1. Na4CuAuAs2 [C2/m]: DFT (r2SCAN) average Bader volume per Na atom 10.1 Å^3, average Bader volume per Cu atom 21.1 Å^3, average Bader volume per Au atom 32.6 Å^3, average Bader volume per As atom 38.5 Å^3
2. HfTiCuAu [P4mm]: DFT (r2SCAN) (remark: metallic, and in good metals electrons carry most of the heat) κe (Wiedemann–Franz, 300 K) 38 W m-1 K-1, bulk/shear modulus ratio 2.24, compressional wave velocity 4.41 km/s, shear-wave speed cs 2.33 km/s, average sound velocity 2.61 km/s, characteristic Debye temperature Θ 304 K, minimum lattice thermal conductivity κ_min 0.77 W m-1 K-1
3. RhIrPd [P-3m1]: DFT (r2SCAN) mean interband ε″ (800–2500 nm) 96
4. Mn6Ge5 [C2/m]: DFT (r2SCAN) plasma energy ħω_p 2.23 eV, rms electron group velocity at EF 2.50 ×10⁵ m/s, ρλ 26.8 ×10⁻¹⁶ Ω m², min. plasma freq. 1.84 eV, max. plasma freq. 2.44 eV, resistivity scaling figure of merit ρλ for the best axis 22.8 ×10⁻¹⁶ Ω m²
5. Ti2NiGa [P4/mmm]: DFT (r2SCAN) NN Ti–Ni separation 2.62 angstrom, Ga–Ga nearest-neighbor distance 2.76 angstrom
6. C24H35I2NO5 [P1]: r²SCAN+rVV10 hole effective mass mh* at 5° from [100] 22 m_e, mh* at 10° from [01−1] 42 m_e
7. Sr2Cu2Ga3 [C2/m]: DFT (r2SCAN) Cu 3d electron count per atom (filled states) 9.8, mean energy of the filled copper 3d states measured from the Fermi level -3.19 eV, Ga 4s electron count per atom (filled states) 1.3, mean energy of the filled gallium 4s states measured from the Fermi level -6.52 eV, Ga 4p electron count per atom (filled states) 2.8, mean energy of the filled gallium 4p states measured from the Fermi level -2.55 eV
8. LiUNpSe4 [Imma]: r²SCAN+rVV10 total magnetic moment per atom 0.86 μ_B/atom
9. La2NiAl6Si4 [R-3m]: DFT (r2SCAN) rigidity modulus 52.6 GPa, Young's modulus 131 GPa, Poisson's ratio σ 0.25, crystallographic density Dx 3.88 g/cm³, bulk modulus of elasticity 86.2 GPa, universal anisotropy index A^U 0.30
10. HfZrCSe [P-3m1]: DFT (r2SCAN) imaginary dielectric function ε2 (interband only) at 3 eV 7.7, imaginary dielectric function ε2 (interband only) at 5 eV 10
11. Rb2PaI4Cl2 [C2/m]: r²SCAN+rVV10 m(Pa) 0.93 μ_B
12. ScMg2Zr4 [Cmmm]: DFT (r2SCAN) R(450 nm) 59 %, R(550 nm) 58 %, R(633 nm) 60 %, R(650 nm) 61 %
13. Sr2Ir5Ge4 [Fmmm]: DFT (r2SCAN) N(EF) with SOC 0.38 per eV per atom
14. MnAu3Zn4 [I4/mmm]: DFT (r2SCAN) slope of ln(magnetic moment) vs. ln(volume) 0.35, bulk modulus of elasticity 119 GPa
15. SrBe2AsP [I4mm]: DFT (r2SCAN) E_f -0.78 eV per atom
16. RbCaScBr6 [P-31c]: r²SCAN+rVV10 shifted to the HSE06 gap n(E ⊥ c) at 589 nm 1.78, refractive index along the c axis at 589 nm 1.77